{"compound": "Mn diffusion along the (11-24)[1-100] symmetric tilt grain boundary in hcp Ru", "method": "r²SCAN", "remark": "this method missed its lab check", "energy change on segregation from the lowest-energy site in bulk Ru (negative if energetically favourable) [eV]": -0.39}